DFT results

Within DFT-HSE06, a 2D form of Bi₂Te₃ (bilayer, parallel stacking, Te over Bi) is found to have an electron affinity (EA) of 4.23 eV. A 2D form of GeC (2L, θ = 180°, C atop Ge) was studied in rev-vdW-DF2, where its electron affinity (EA) equals 3.26 eV.